Q: What does GGA-PBEsol give for ZnSnO3 (space group R-3c)?
A: The ΔHf is -1.61 eV per atom.

Q: What does r²SCAN give for Hf3Cr2C4N (space group R3m, no. 160) (remark: doubtful)?
A: The ΔHf is -0.78 eV per atom.

Task: estimate the HSE result for ReWCr10 (space group P-1).
Answer: ΔHf 0.87 eV per atom

Task: estimate the r2SCAN+rVV10 result for MnN2Se2 (space group P-3m1, no. 164).
Answer: ΔHf -0.41 eV per atom

Q: What does HSE give for KAlTe2 (space group I4/mcm, no. 140)?
A: The ΔHf is -0.92 eV per atom.

Q: What does SevenNet-0 (machine-learned potential) give for BaPdO3 (space group P6_3/mmc, no. 194)?
A: The ΔHf is -1.42 eV per atom.

Q: What does HSE06+D3(BJ) give for TaVS4 (space group C2/m, no. 12)?
A: The ΔHf is -1.23 eV per atom.

Experimentally, CuFeS2 (chalcopyrite, I-42d) has a formation enthalpy of -194.9 kJ/mol (298 K).
Task: estimate the GGA-PBEsol result for copper iron disulfide (space group P-4m2, no. 115) (remark: doubtful).
Answer: ΔHf -0.30 eV per atom